CH<sub>3</sub>CH<sub>2</sub>I adsorbed on an Ir(111) slab already carrying 2.5 Me-amd per nm², 1.61 nm² cell, Me-amd: N,N'-dimethylacetamidinate by rev-vdW-DF2 → d<sub>min</sub>(I–Ir), adsorbate I to surface Ir 2.74 Å, C–H bond length in the adsorbate 1.10 Å, C-C bond length of the adsorbed species 1.51 Å, C–I bond length in the adsorbate 2.30 Å